| crystal | symmetry | functional | result |
|---|---|---|---|
| Rb₂ZrAt₆ | Fm-3m, no. 225 | r²SCAN+rVV10 | electron density of states mass 5.3 m_e; effective density of conduction states at 300 K 3e+20 per cm³; distance to the next conduction band 0.00 eV; hole mass 0.89 m_e; hole density of states mass 3.6 m_e; effective density of valence states at 300 K 1.7e+20 per cm³ |
| Ti-Cr-Ru compound Ti₂CrRu | P4/mmm, no. 123 | r²SCAN | plasma frequency 4.93 eV; rms Fermi velocity 3.79 ×10⁵ m/s; resistivity times mean free path 8.87 ×10⁻¹⁶ Ω m²; lowest plasma frequency 4.75 eV; highest plasma frequency 5.26 eV; resistivity times mean free path along best axis 7.40 ×10⁻¹⁶ Ω m² |
| silver telluride (Ag₂Te₃) | R-3m, no. 166 | r²SCAN+rVV10 | interband ε2 (0.5 eV) 112; interband ε2 (0.75 eV) 74; interband ε2 (1 eV) 46; interband ε2 (1.25 eV) 37; interband ε2 (1.5 eV) 23; interband ε2 (2 eV) 13 |
| Rb6Au3BrCl2 | C2/m | r²SCAN+rVV10 | mean Bader basin volume (Rb) 29.1 Å³; mean Bader basin volume (Au) 51.4 Å³; mean Bader basin volume (Br) 47.2 Å³; mean Bader basin volume (Cl) 40.9 Å³ |
| francium ytterbium silver bromide (Fr₂YbAgBr₆) | Fm-3m, no. 225 | r²SCAN+rVV10 | mean Bader basin volume (Fr) 43.0 Å³; mean Bader basin volume (Ag) 18.9 Å³; mean Bader basin volume (Yb) 14.7 Å³; mean Bader basin volume (Br) 37.3 Å³ |
| Ba-Ag-Au compound BaAg₃Au | I4mm, no. 107 | r²SCAN | mean Bader basin volume (Ba) 27.1 Å³; mean Bader basin volume (Ag) 22.8 Å³; mean Bader basin volume (Au) 27.2 Å³ |
| Sb₂F₁₃ | P-1, no. 2 | r²SCAN+rVV10 | resistivity times mean free path along worst axis 415 ×10⁻¹⁶ Ω m²; spin polarisation of current -100 % |
| C₁₅H₁₀ClN₃O₅ | P-1, no. 2 | r²SCAN with spin–orbit coupling | valence spin splitting 0.00 meV; valence spin splitting coefficient α 0.00 eV Å; conduction spin splitting 0.00 meV; conduction spin splitting coefficient α 0.00 eV Å |